Calculated properties

At the RPBE level, diffusion of the pair of substitutional Mn and a vacancy on Al sites along the Σ5 (210)[001] symmetric tilt grain boundary in L12 Al3Sc (remark: not checked against measurements) shows a migration activation energy Ea,m parallel to [001] of 0.95 eV, a migration activation energy Ea,m parallel to [1-20] of 1.53 eV, a migration barrier along the easiest direction, referenced to bulk of -0.13 eV and a migration barrier in the easiest direction minus the bulk's, plus the segregation energy of -1.52 eV.